{"compound": "K3UF7", "space_group": "I41/a, tetragonal", "method": "r²SCAN+U", "magnetisation [T]": 0.12}
{"compound": "WCr2Ni9", "space_group": "P4/mmm", "method": "DFT-r2SCAN", "magnetisation [T]": 0.54, "spin polarisation at Fermi level [%]": 90}
{"compound": "Li2LaCeS4", "space_group": "P2/m, monoclinic", "method": "DFT-r2SCAN", "magnetisation [T]": 0.064}
{"compound": "KPuO2(NO3)3", "space_group": "C2/c, monoclinic", "method": "r²SCAN+U", "magnetisation [T]": 0.10}
{"compound": "Sr5Au2Bi", "space_group": "I4/mcm, tetragonal", "method": "DFT-r2SCAN", "magnetisation [T]": 0.016, "spin polarisation at Fermi level [%]": 19}
{"compound": "CePd3Ga8", "space_group": "R-3m", "method": "DFT-r2SCAN", "magnetisation [T]": 0.058, "spin polarisation at Fermi level [%]": 18}
{"compound": "Zr4AuC3", "space_group": "P63/mmc", "method": "DFT-r2SCAN", "magnetisation [T]": 0.049, "spin polarisation at Fermi level [%]": -13}
{"compound": "NiPd6Cu2", "space_group": "Fmmm, orthorhombic", "method": "DFT-r2SCAN", "magnetisation [T]": 0.19, "spin polarisation at Fermi level [%]": -30}
{"compound": "Rb2BeVS4", "space_group": "Fddd, orthorhombic", "method": "r²SCAN+rVV10", "magnetisation [T]": 0.056, "spin polarisation at Fermi level [%]": 100}
{"compound": "BaSrVS4", "space_group": "P21/m", "method": "r²SCAN+rVV10", "magnetisation [T]": 0.064}
{"compound": "SrRhTeO6", "space_group": "P-31c, trigonal", "method": "DFT-r2SCAN", "magnetisation [T]": 0.092}
{"compound": "Na4EuSi2Se6", "space_group": "C2, monoclinic", "method": "r²SCAN+rVV10", "magnetisation [T]": 0.25}
{"compound": "Mn3Pt12Si", "space_group": "P4/mmm, tetragonal", "method": "DFT-r2SCAN", "magnetisation [T]": 0.69, "spin polarisation at Fermi level [%]": 14}
{"compound": "Sc3Co8Al", "space_group": "R3m", "method": "DFT-r2SCAN", "magnetisation [T]": 0.77, "spin polarisation at Fermi level [%]": -53}
{"compound": "Ba2Sr2In2N", "space_group": "I41/amd", "method": "DFT-r2SCAN", "magnetisation [T]": 0.032, "spin polarisation at Fermi level [%]": -61}
{"compound": "Co19Ge12", "space_group": "P1, triclinic", "method": "DFT-r2SCAN", "magnetisation [T]": 0.27, "spin polarisation at Fermi level [%]": -16}
{"compound": "CaScPuO6", "space_group": "P-31c, trigonal", "method": "DFT-r2SCAN", "magnetisation [T]": 0.093}
{"compound": "MgV4S8", "space_group": "P-1", "method": "DFT-r2SCAN", "magnetisation [T]": 0.29}
{"compound": "Zr3CoRu2", "space_group": "P4/mmm, tetragonal", "method": "DFT-r2SCAN", "magnetisation [T]": 0.14, "spin polarisation at Fermi level [%]": 44}
{"compound": "Ag6MnCl12", "space_group": "R-3", "method": "r²SCAN+U+rVV10", "magnetisation [T]": 0.030, "spin polarisation at Fermi level [%]": 33}
{"compound": "Na2AuO2", "space_group": "I4/mmm, tetragonal", "method": "DFT-r2SCAN", "magnetisation [T]": 0.16, "spin polarisation at Fermi level [%]": -91}
{"compound": "divanadium trisulfate (V2(SO4)3)", "space_group": "C2/c, monoclinic", "method": "r²SCAN+U", "magnetisation [T]": 0.23}
{"compound": "Gd2Ir2Cu", "space_group": "Immm, orthorhombic", "method": "DFT-r2SCAN", "magnetisation [T]": 1.70, "spin polarisation at Fermi level [%]": 33}
{"compound": "NaSrFeF6", "space_group": "P212121, orthorhombic", "method": "r²SCAN+U", "magnetisation [T]": 0.45}